Formula & Case & Theory & Remark & Result \\
\hline
Si(100)-(2×1):H,OH with one of each on every dimer and all OH along the same edge of the row & N atom (in C6H18N3Sn; bonded to 2 C and Sn; one of 3 alike) of the adsorbed product of the step O-H* + Sn(NMe2)4 → O-Sn(NMe2)3* + HNMe2, 0.85 nm⁻² coverage & r2SCAN+rVV10 & the surface is metastable, as it has a lower form; the product may have lower forms & d_N-C 1.45 Å; d_N-Sn 2.00 Å; height h above the top non-H atom of the adsorbate-free slab 2.5 Å \\
amorphous InGaZnO4 with 6.9 OH per nm² & N atom (in C8H19N2OW; bonded to C and W, and to Ga of the surface) of the adsorbed product of the step O-W(NtBu)2(NMe2)* + H2O → O-W(NtBu)2(OH)* + HNMe2 (earlier: W(NtBu)2(NMe2)2 binds at O-H and loses NMe2 as HNMe2), coverage 0.86 per nm² & r2SCAN+rVV10 & one small patch, and a learned potential made the glass; the surface is metastable, as it has a lower form; the product may have lower forms & d_N-C 1.48 Å; d_N-W 1.90 Å; interatomic distance of the N-Ga bond (adsorbate to substrate) 2.00 Å; height h above the top non-H atom of the adsorbate-free slab 0.8 Å \\
bare TiO$_{2}$ anatase (101) surface & N atom (bonded to 2 C and Si, and to Ti of the surface; one of 2 alike) of intact adsorbed SiH(NMe2)3, 0.86 nm⁻² coverage & r2SCAN+rVV10 & at best metastable, as a reacted form is lower & d_N-C 1.49 Å; d_N-Si 1.81 Å; interatomic distance of the N-Ti bond (adsorbate to substrate) 2.39 Å; height h above the top non-H atom of the adsorbate-free slab 1.7 Å \\
bare, unpassivated (110) GaAs & N atom (bonded to 2 C and Zr; one of 2 alike) of intact adsorbed Zr(NMe2)4, 0.74 nm⁻² coverage & r2SCAN+rVV10 & - & d_N-C 1.45 Å; d_N-Zr 2.07 Å; height h above the top non-H atom of the adsorbate-free slab 4.2 Å \\